We ran r2SCAN on Ca3Ag3AsP2 (space group P-6) (remark: doubtful: it includes the strain energy of another functional's geometry) and found that its mixing enthalpy with respect to P$\bar{6}$2m CaAgAs and P$\bar{6}$2m CaAgP is 3.357 meV atom⁻¹.